{"compound": "KScGeCl6", "space_group": "P-31c", "method": "r2SCAN+rVV10", "K 3p electron count per atom (filled states)": 6.0, "centroid of the occupied K 3p PDOS (E_VBM = 0) [eV]": -12.04, "Sc 3d electron count per atom (filled states)": 1.5, "Ge 4s electron count per atom (filled states)": 2.0, "centroid of the occupied Ge 4s PDOS (E_VBM = 0) [eV]": -5.30, "Ge 4p electron count per atom (filled states)": 1.5}
{"compound": "CuNiIrS4", "space_group": "Imma", "method": "r²SCAN", "bandgap calculated with spin–orbit coupling (SOC) [eV]": 0.00}
{"compound": "AgSnVO5", "space_group": "C2/c", "method": "r²SCAN", "∂E_g/∂p [meV/GPa]": -49.3, "computed change in band gap per unit volumetric strain [eV]": 2.87, "computed rate of change of the minimum vertical gap with the natural logarithm of volume [eV]": 3.79, "K [GPa]": 58.3}
{"compound": "Cu2ZnIn", "space_group": "P4/mmm", "method": "r²SCAN", "interband part of Im ε(ω) at a photon energy of 0.5 eV": 11, "interband part of Im ε(ω) at a photon energy of 0.75 eV": 5.7, "interband part of Im ε(ω) at a photon energy of 1 eV": 5.9, "interband part of Im ε(ω) at a photon energy of 1.25 eV": 18, "interband part of Im ε(ω) at a photon energy of 1.5 eV": 38, "interband part of Im ε(ω) at a photon energy of 2 eV": 33}
{"compound": "Ba2NiH4", "space_group": "C2/c", "method": "r²SCAN", "m_e* [mₑ]": 1.20}
{"compound": "C10H15ClCuN2O2S", "space_group": "P-1", "method": "r2SCAN+rVV10", "electron effective mass at 12° from the c axis [mₑ]": 30}
{"compound": "Sr2Fe3O3Se2", "space_group": "Pbam", "method": "r²SCAN", "Pugh's ratio B/G": 1.96, "compressional wave velocity [km/s]": 4.96, "S-wave velocity V_S [km/s]": 2.73, "Debye-averaged speed of sound [km/s]": 3.04, "T_D [K]": 361, "minimum phonon thermal conductivity [W m⁻¹ K⁻¹]": 0.92}
{"compound": "Sc6MgTe2", "space_group": "P-62m", "method": "r²SCAN", "bandgap calculated with spin–orbit coupling (SOC) [eV]": 0.00}